Computed values

When an O vacancy near the interface of amorphous HfO2 on amorphous In3GaZn2O8 (4.3 Å into the amorphous HfO2 from interface 2, at a site bonded to 3 Hf) is calculated with HSE06 (remark: one site in one model; shallow levels aren't counted; a lower structure may be missing), the stable defect charge from VBM to CBM of amorphous In3GaZn2O8 is 2 e.
We ran HISS on an O vacancy with added H near the interface of amorphous Al2O3 on amorphous In3GaZn2O8 (0.4 Å into the amorphous Al2O3 from interface 1) (remark: one site in one model; shallow levels aren't counted; the passivant doesn't stay bonded at the defect; includes a wider rearrangement of the stack; its depth differs with its charge) and found that its stable defect charge from VBM to CBM of amorphous In3GaZn2O8 is 3 e.